Computed values

According to r2SCAN+rVV10, Fe₂Pt₃Ni (#12) has a density of states within about 0.2 eV of the Fermi level of 0.564 states/eV per atom, a spin polarisation near the Fermi level of -54.22 % and a largest spin moment on one atom of 3.422 μB.
At the LDA level, W₃Cu₂ (#139) shows a density of states within about 0.2 eV of the Fermi level of 0.718 states/eV per atom.
According to HSE06, ZrAgSn (#107) (cell parameters taken from ZrAgAl) has a density of states within about 0.2 eV of the Fermi level of 0.431 states/eV per atom and a mean Fermi velocity of 5.732 10⁵ m/s.
According to r2SCAN+SOC, MgLaRhGe₂ (#119) has a density of states within about 0.2 eV of the Fermi level of 0.399 states/eV per atom.
According to BEEF-vdW, Ti₄C₂GeAl (#187) has a density of states within about 0.2 eV of the Fermi level of 0.401 states/eV per atom.
According to MS-PBEl, V₂Co₃Ni (#65) has a density of states within about 0.2 eV of the Fermi level of 1.149 states/eV per atom.
At the OFR2 level, Ru₅Pt (#187) shows a density of states within about 0.2 eV of the Fermi level of 0.918 states/eV per atom.
According to HSEsol, WPtNi (#107) has a density of states within about 0.2 eV of the Fermi level of 0.562 states/eV per atom and a mean Fermi velocity of 5.855 10⁵ m/s.
At the r2SCAN level, Zr2RuGe (P21/m) (on the lattice of Zr2CoGe) shows a density of states within about 0.2 eV of the Fermi level of 0.631 states/eV per atom.
According to r2SCAN, YTiMoIr2 (I-4m2) has a density of states within about 0.2 eV of the Fermi level of 0.642 states/eV per atom, a Drude plasma energy (mean over directions) of 3.800 eV, a Drude plasma energy (in the basal plane) of 4.050 eV, a Drude plasma energy (along c) of 3.243 eV, a resistivity times mean free path, ρλ (mean over directions) of 14.04 10⁻¹⁶ Ω m² and a resistivity times mean free path, ρλ (in the basal plane) of 12.43 10⁻¹⁶ Ω m².
At the rSCAN level, ZnZr₂N (#160) (cell parameters taken from MgZr₂N) shows a density of states within about 0.2 eV of the Fermi level of 0.596 states/eV per atom and a mean Fermi velocity of 3.542 10⁵ m/s.
According to PBEsol, ordered ScP₀.₅Sb₀.₅ (#123) has a density of states within about 0.2 eV of the Fermi level of 0.139 states/eV per atom.